HSE06 on r2SCAN geometries predicts that an O atom (bonded to 1 In, 1 Ga and 2 Zn; 3.28 Å from the defect) at an O vacancy (charge 0; the missing O was bonded to 3 In; nearest metals In at 1.8 Å, In at 2.3 Å, In at 2.3 Å, Ga at 3.6 Å and Zn at 3.6 Å) in low-density non-crystalline InGaZnO4 (mass density 5.53 g/cm³) (remark: such values missed their lab check; a learned potential made the glass; the sign means little, as η is near 1) has an oxygen-17 quadrupolar coupling C_Q of 2.19 MHz.

LAK on r2SCAN geometries predicts that an O atom (bonded to 2 In and 2 Zn; 3.24 Å from the defect) at interstitial H (charge +1; as a hydroxyl; nearest metals Zn at 2.3 Å, Zn at 2.5 Å, Ga at 2.5 Å, In at 2.9 Å and Ga at 3.0 Å) in a-In–Ga–Zn–O with cation ratio In:Ga:Zn = 1:1:2 (remark: such values missed their lab check; a learned potential made the glass; the sign means little, as η is near 1) has an oxygen-17 quadrupolar coupling C_Q of 1.52 MHz.

LAK on r2SCAN geometries gives an O atom (bonded to 1 In and 3 Zn; to 2 In and 2 Zn without the defect; 3.75 Å from the defect) at interstitial H (charge +1; as a hydroxyl; nearest metals Zn at 2.2 Å, Ga at 2.5 Å, Ga at 2.8 Å, Zn at 2.8 Å and In at 3.0 Å) in a-In–Ga–Zn–O with cation ratio In:Ga:Zn = 3:1:2 (remark: such values missed their lab check; a learned potential made the glass) an oxygen-17 quadrupolar coupling C_Q of 1.84 MHz.

LAK on r2SCAN geometries gives an O atom (bonded to 3 In and 1 Zn; 3.72 Å from the defect) at interstitial H (charge +1; as a hydroxyl; nearest metals Zn at 2.6 Å, In at 2.6 Å, In at 2.6 Å, Zn at 3.0 Å and Ga at 3.0 Å) in a-In–Ga–Zn–O with cation ratio In:Ga:Zn = 2:1:1 (remark: such values missed their lab check; a learned potential made the glass) an oxygen-17 quadrupolar coupling C_Q of 1.64 MHz.

r2SCAN with semicore states predicts that an O atom (bonded to 3 In and 1 Zn at 2.04 to 2.43 Å) in amorphous In-Ga-Zn oxide (In:Ga:Zn = 2:2:1) (defect-free, quenched sample 6) (remark: such values missed their lab check; a learned potential made the glass) has an oxygen-17 quadrupolar coupling C_Q of 3.85 MHz.

LAK on r2SCAN geometries gives an O atom (bonded to 4 In; 2.54 Å from the defect) at interstitial H (charge +1; as a hydroxyl; nearest metals Ga at 2.4 Å, In at 2.6 Å, In at 2.7 Å, In at 2.9 Å and In at 3.0 Å) in a-In–Ga–Zn–O with cation ratio In:Ga:Zn = 1:2:1 (remark: such values missed their lab check; a learned potential made the glass) an oxygen-17 quadrupolar coupling C_Q of 1.75 MHz.

HSE06 on r2SCAN geometries predicts that an O atom (bonded to 2 In and 2 Zn at 1.93 to 2.20 Å) in amorphous In-Ga-Zn oxide (In:Ga:Zn = 4:1:1) (defect-free, quenched sample 4) (remark: such values missed their lab check; a learned potential made the glass) has an oxygen-17 quadrupolar coupling C_Q of 2.25 MHz.

LAK on r2SCAN geometries gives an O atom (bonded to 2 In and 1 Ga; 3.54 Å from the defect) at an O vacancy (charge +2; the missing O was bonded to 3 In; nearest metals In at 2.3 Å, In at 2.5 Å, In at 2.6 Å, In at 2.6 Å and Ga at 3.5 Å) in amorphous indium-gallium oxide (3:1 In:Ga) (remark: such values missed their lab check; a learned potential made the glass) an oxygen-17 quadrupolar coupling C_Q of -2.48 MHz.

LAK on r2SCAN geometries predicts that an O atom (bonded to 2 In and 1 Ga at 1.85 to 2.18 Å) in a-In–Ga–Zn–O with cation ratio In:Ga:Zn = 10:1:1 (non-defective cell, melt-quench realization 2) (remark: such values missed their lab check; a learned potential made the glass) has an oxygen-17 quadrupolar coupling C_Q of 2.44 MHz.

HSE06 on r2SCAN geometries gives an O atom (bonded to 3 In and 1 Ga; 2.71 Å from the defect) at interstitial H (charge -1; as H on metal; nearest metals In at 1.9 Å, In at 2.0 Å, In at 2.4 Å, Ga at 2.7 Å and Ga at 3.2 Å) in amorphous In-Ga oxide (In:Ga = 2:1) (remark: such values missed their lab check; a learned potential made the glass; usually not the lowest form at this charge) an oxygen-17 quadrupolar coupling C_Q of -3.36 MHz.

LAK on r2SCAN geometries predicts that an O atom (bonded to 1 In, 1 Ga and 2 Zn; 3.32 Å from the defect) at interstitial H (charge +1; as a hydroxyl; nearest metals Zn at 2.2 Å, Zn at 2.4 Å, Ga at 2.4 Å, Zn at 2.5 Å and Zn at 2.5 Å) in a-In–Ga–Zn–O with cation ratio In:Ga:Zn = 1:3:2 (remark: such values missed their lab check; a learned potential made the glass) has an oxygen-17 quadrupolar coupling C_Q of -3.04 MHz.

HSE06 on r2SCAN geometries predicts that an O atom (neighbours Ga at 1.81 Å (which has 4 O), Ga at 1.87 Å (4 O), Zn at 1.99 Å (4 O); 3.89 Å from the defect) at interstitial H (charge -1; as H on metal; nearest metals Zn at 1.6 Å, Zn at 1.7 Å, Zn at 2.9 Å, Ga at 3.2 Å and In at 3.5 Å) in a-In–Ga–Zn–O with cation ratio In:Ga:Zn = 1:1:4 (remark: such values missed their lab check; a learned potential made the glass; usually not the lowest form at this charge; includes a lasting rearrangement of the glass; the sign means little, as η is near 1) has an oxygen-17 quadrupolar coupling C_Q of -4.89 MHz and an asymmetry parameter of the nuclear quadrupole interaction of 0.93.